{"compound": "H-terminated Si₀.₅Ge₀.₅(100)-(2×1) with one H per dimer atom", "system": "etch step (*Ge)2GeH2 → the surface without it + GeH2(g) (GeH2 leaving; once the site has reacted with 1 H2), computational cell spanning 1.22 nm² in the surface plane", "method": "r²SCAN+rVV10", "remark": "its k-points omit Γ, so the gap may be too wide; one random arrangement of the alloy", "energy of the highest occupied state of the initial slab, referenced to vacuum [eV]": -5.06, "slab conduction band minimum (CBM) including surface states, relative to vacuum, before reaction [eV]": -3.32, "highest occupied energy level of the slab relative to vacuum after the reaction step and removal of any gaseous product [eV]": -5.17, "E_LUMO of the reacted slab (E_vac = 0, any gas product removed) [eV]": -4.50}
{"compound": "α-cristobalite SiO₂(101) with a single-silanol density of 4.9 nm⁻²", "system": "reaction O-Zr(NMe2)3* + H2 → O-ZrH(NMe2)2* + HNMe2 (co-reactant's ligand exchange; following O-H* + Zr(NMe2)4 → O-Zr(NMe2)3* + HNMe2; the grafted Zr is bonded to one O and one OH of the surface), calculated in a cell of 1.63 square nanometers", "method": "r²SCAN+rVV10", "remark": "the starting surface has a lower form", "highest occupied level of the slab relative to the vacuum level after the reaction and removal of any gaseous product [eV]": -5.19, "post-reaction slab LUMO (vs. vacuum, any volatile product removed) [eV]": -1.20, "change in slab dipole per cell along the outward normal from before to after the step, once any volatile product has left [e Å]": -0.06}